When LiMnVO4 (Cmcm) is calculated with GW (G₀W₀@r²SCAN), the theoretical smallest direct band-gap energy E_g,dir is 3.42 eV, the bandgap calculated with spin–orbit coupling (SOC) is 3.34 eV, the VBM quasiparticle weight Z is 0.68 and the CBM quasiparticle weight Z is 0.69.